First-principles data

According to DFT (r2SCAN), ZrSnSi2O7 [C2] has an electric field gradient Vzz at Si of 1.72 ×10²¹ V/m² and a quadrupole asymmetry parameter for silicon of 0.49.